Simulation summary

[PBEsol+DMFT] TiRhPtZn [I-4m2], Mn substituting for Rh, 20% Mn: largest lasting moment of a d shell in the paramagnet = 2.930 μB, largest instantaneous moment of a d shell = 3.183 μB
[PBEsol+DMFT] NbTe2 [No. 187], isolated sheet, 1 layer: largest lasting moment of a d shell in the paramagnet = 0.350 μB, largest instantaneous moment of a d shell = 1.761 μB, mass enhancement of the quasiparticles = 1.249
[PBEsol+DMFT] HfTiZnGa [No. 119]: largest lasting moment of a d shell in the paramagnet = 0.340 μB, largest instantaneous moment of a d shell = 1.675 μB, mass enhancement of the quasiparticles = 1.208
[PBEsol+DMFT] (001) CoTeO3 surface [No. 62], 10.5 Å film (remark: not the ground state): largest lasting moment of a d shell in the paramagnet = 2.889 μB, largest instantaneous moment of a d shell = 2.912 μB
[PBEsol+DMFT] MnNi5 [No. 65]: largest lasting moment of a d shell in the paramagnet = 3.368 μB, largest instantaneous moment of a d shell = 3.566 μB
[PBEsol+DMFT] ScNi4Au [F-43m], neutral Ni vacancy, 24-atom cell: largest lasting moment of a d shell in the paramagnet = 0.209 μB, largest instantaneous moment of a d shell = 1.013 μB
[PBEsol+DMFT] CsCl-type CoSi [No. 221]: largest lasting moment of a d shell in the paramagnet = 0.269 μB, largest instantaneous moment of a d shell = 1.315 μB
[PBEsol+DMFT] FeIrPt6 [No. 12], aluminum at the iron position, 1 in 4: largest lasting moment of a d shell in the paramagnet = 2.864 μB, largest instantaneous moment of a d shell = 3.021 μB
[PBEsol+DMFT] Co6NiSi7 [C2/m], neutral Co vacancy (site 1 of 3), 28-atom cell: largest lasting moment of a d shell in the paramagnet = 0.306 μB, largest instantaneous moment of a d shell = 1.319 μB
[PBEsol+DMFT] K2LaRuO6 [No. 225]: largest lasting moment of a d shell in the paramagnet = 0.500 μB, largest instantaneous moment of a d shell = 1.760 μB
[PBEsol+DMFT] MgAlFe2Ni4C2 [No. 139]: largest lasting moment of a d shell in the paramagnet = 0.593 μB, largest instantaneous moment of a d shell = 1.794 μB, mass enhancement of the quasiparticles = 1.812
[PBEsol+DMFT] WRu2Si, (110) thin film, about 8 Å thick (on the ordered crystal's own axes): largest lasting moment of a d shell in the paramagnet = 0.087 μB, largest instantaneous moment of a d shell = 1.482 μB, mass enhancement of the quasiparticles = 1.104